Simulation summary

crystal & space group & case & functional & remark & DOS within ~0.4 eV of E$_{F}$ [states/eV per atom] \\
\hline
La8PtAs3Te4 & R-3m & neutral Te vacancy (site 2 of 2), 32-atom cell & DFT (PBEsol) & - & 0.696 \\
Ni$_{4}$CuIn & F-43m & - & vdW-DF3-opt1 & not the ground state; doubtful & 0.977 \\